First-principles data

Formula  Space group  System  Method  Bulk modulus [GPa]
Ta4V2Ge5  Ibam  -  PET-OMat-S (machine-learned potential)  177
CdLaPSe  #166  lattice fixed to that of LaCdPS  SevenNet-0 (machine-learned potential)  73
Bi6NbO12  #148  -  SevenNet-l3i5 (machine-learned potential)  86
YPd2Mg3  P6/mmm  -  HSE03  71
PdPtZr3Hf3  #146  -  r2SCAN meta-GGA  136
B5PN2Sb2  #119  -  PET-OMAD-S (machine-learned potential)  175
Rh8Fe2TiZrMg4  #139  -  PET-OMat-S (machine-learned potential)  153
Ga2Rh3Ca  #191  -  HSE06 hybrid DFT  137
NbLaP2  #166  -  PET-MAD-S 1.6 (machine-learned potential)  103
Ga3Co4Mn  #47  -  PET-OMat-S (machine-learned potential)  169
Ga2NbTa2  #127  -  GGA-PBEsol  194
Rh3Ag2Cu2  I4mm  -  SevenNet-0 (machine-learned potential)  141